First-principles data

[PET-OMat-S (machine-learned potential)] IrCu3 [I4/mmm]: arithmetic mean of the Voigt and Reuss shear moduli = 52.03 GPa, Young's modulus E in the Hill approximation = 142.4 GPa, elastic stiffness constant C11 = 212.5 GPa, elastic stiffness constant C12 = 168.1 GPa, elastic stiffness constant C13 = 164.0 GPa, elastic stiffness constant C33 = 208.9 GPa
[MACE-MPA-0 (machine-learned potential)] trigonal TaGeC2 [P3m1], P3m1 order with 38% unlike pairs: arithmetic mean of the Voigt and Reuss shear moduli = 61.72 GPa, Young's modulus E in the Hill approximation = 165.2 GPa, largest normal-mode wavenumber at the simulation cell's Brillouin-zone center = 635.4 1/cm, energy relative to the ordered P63mc structure = -11.41 meV/atom
[LDA] Sr2HfPbO6 [Fm-3m], at 5 GPa: arithmetic mean of the Voigt and Reuss shear moduli = 84.82 GPa, Young's modulus E in the Hill approximation = 221.6 GPa, elastic stiffness constant C11 = 378.8 GPa, elastic stiffness constant C12 = 96.35 GPa, elastic stiffness constant C44 = 59.51 GPa
[MACE-MPA-0 (machine-learned potential)] K5Sr2Bi3 [I4/mmm]: arithmetic mean of the Voigt and Reuss shear moduli = 8.11 GPa, Young's modulus E in the Hill approximation = 20.42 GPa, elastic stiffness constant C11 = 28.83 GPa, elastic stiffness constant C12 = 12.04 GPa, elastic stiffness constant C13 = 8.51 GPa, elastic stiffness constant C33 = 16.93 GPa
[PBEsol] monoclinic InScN2 [Cm]: arithmetic mean of the Voigt and Reuss shear moduli = 44.47 GPa, Young's modulus E in the Hill approximation = 120.5 GPa, Voigt-Reuss-Hill Poisson ratio ν_VRH = 0.355, aggregate compressional wave velocity VP = 6.119 km/s, speed of sound (shear waves, polycrystal) = 2.899 km/s
[LDA] trigonal InAl2Sb3 [P3m1]: arithmetic mean of the Voigt and Reuss shear moduli = 26.90 GPa, Young's modulus E in the Hill approximation = 68.94 GPa, elastic stiffness constant C11 = 93.22 GPa, elastic stiffness constant C12 = 34.74 GPa, elastic stiffness constant C13 = 29.45 GPa
[GFN1-xTB (tight binding)] rhombohedral SnGe2Si7 [R3m]: arithmetic mean of the Voigt and Reuss shear moduli = 34.80 GPa, Young's modulus E in the Hill approximation = 90.75 GPa, elastic stiffness constant C11 = 126.7 GPa, elastic stiffness constant C12 = 54.22 GPa, elastic stiffness constant C13 = 46.64 GPa, elastic stiffness constant C33 = 145.4 GPa
[PBE] antifluorite potassium oxide: arithmetic mean of the Voigt and Reuss shear moduli = 15.33 GPa, Young's modulus E in the Hill approximation = 39.94 GPa, elastic stiffness constant C11 = 73.25 GPa, elastic stiffness constant C12 = 14.01 GPa, elastic stiffness constant C44 = 9.54 GPa
[CHGNet 0.3.0 (machine-learned potential)] Ag [Fm-3m]: arithmetic mean of the Voigt and Reuss shear moduli = 16.85 GPa, Young's modulus E in the Hill approximation = 46.97 GPa, elastic stiffness constant C11 = 87.57 GPa, elastic stiffness constant C12 = 66.98 GPa, elastic stiffness constant C44 = 23.43 GPa, Voigt-Reuss-Hill Poisson ratio ν_VRH = 0.394; vs experimental value: shear modulus = 28 GPa (fcc), Young's modulus = 75.8 GPa (298 K), C11 = 122 GPa (cubic, 298 K), C12 = 89.7 GPa (fcc, single crystal, 298 K), C44 = 46.1 GPa (fcc, 298 K), Poisson's ratio = 0.367 (fcc)
[PET-OMat-S (machine-learned potential)] trigonal WMoN2 [P-3m1]: arithmetic mean of the Voigt and Reuss shear moduli = 220.9 GPa, Young's modulus E in the Hill approximation = 547.8 GPa, elastic stiffness constant C11 = 566.1 GPa, elastic stiffness constant C12 = 224.7 GPa, elastic stiffness constant C13 = 216.5 GPa, elastic stiffness constant C33 = 731.8 GPa
[PBE] trigonal GaB2As2Sb [P3m1]: arithmetic mean of the Voigt and Reuss shear moduli = 64.03 GPa, Young's modulus E in the Hill approximation = 154.5 GPa, elastic stiffness constant C11 = 171.2 GPa, elastic stiffness constant C12 = 46.81 GPa, elastic stiffness constant C13 = 35.62 GPa, elastic stiffness constant C33 = 214.1 GPa
[PBEsol] Y3Sc4N7 [R-3m], R-3m order with 43% unlike pairs: arithmetic mean of the Voigt and Reuss shear moduli = 141.6 GPa, Young's modulus E in the Hill approximation = 340.6 GPa, energy relative to the ordered R3m structure = -1.234 meV/atom, Voigt-Reuss-Hill Poisson ratio ν_VRH = 0.202, aggregate compressional wave velocity VP = 8.564 km/s, speed of sound (shear waves, polycrystal) = 5.231 km/s